First-principles data

formula  system  functional  remark  result
fluorine-terminated (101) surface of α-cristobalite SiO2 with 4.9 F atoms/nm²  Cl atom (bonded to Zr; one of 4 alike) of intact adsorbed ZrCl4, coverage 0.61 per nm²  r2SCAN ΔSCF on r2SCAN+rVV10 geometries  its lab check passed, but had no case like this  binding energy Eb of the chlorine 2p3/2 level with respect to the vacuum level of the surface without adsorbates (calibrated to one measured line) 205.22 eV
Ru(0001) (clean surface)  Cl atom (in ClTi; bonded to Ti) of the adsorbed product of the step TiCl2* → TiCl* + Cl* (earlier: TiCl4 dissociates at its bond to Cl, then the fragment gives Cl to the face), coverage 0.99 per nm²  r2SCAN ΔSCF on r2SCAN+rVV10 geometries  its lab check passed, but had no case like this; the product may have lower forms; a charge-transfer final state, so the main line may lie higher  Cl 2p3/2 XPS peak position on a Fermi-referenced binding-energy scale calibrated with one measured line 197.92 eV
(001)-oriented monoclinic HfO2 after surface hydroxylation (7.6 × 10¹⁴ OH/cm² in bridging sites)  Cl atom (in Cl3Hf; bonded to Hf, and to Hf of the surface; accepting an H bond from O) of the adsorbed product of the step O-H* + HfCl4 → O-HfCl3* + HCl, coverage 0.95 per nm²  PBEsol ΔSCF on r2SCAN+rVV10 geometries  its lab check passed, but had no case like this; the product may have lower forms  binding energy Eb of the chlorine 2p3/2 level with respect to the vacuum level of the surface without adsorbates (calibrated to one measured line) 204.17 eV
bare Mo(110)  Cl atom (in Cl3Si; bonded to Si) of the adsorbed product of the step SiCl4 → SiCl3* + Cl*, coverage 0.89 per nm²  r2SCAN ΔSCF on r2SCAN+rVV10 geometries  its lab check passed, but had no case like this; the product may have lower forms; a charge-transfer final state, so the main line may lie higher  Cl 2p3/2 XPS peak position on a Fermi-referenced binding-energy scale calibrated with one measured line 199.31 eV
amorphous Al2O3 with a surface OH density of 7.2 nm⁻²  Cl atom (bonded to 3 F) of intact adsorbed ClF3, coverage 0.90 per nm²  r2SCAN ΔSCF on r2SCAN+rVV10 geometries  its lab check passed, but had no case like this; one small patch, and a learned potential made the glass; the surface is metastable, as it has a lower form; at best metastable, as a reacted form is lower; less sure, as electrons probably drifted into a level that the hole pulls down; functionals disagree widely  binding energy Eb of the chlorine 2p3/2 level with respect to the vacuum level of the surface without adsorbates (calibrated to one measured line) 209.46 eV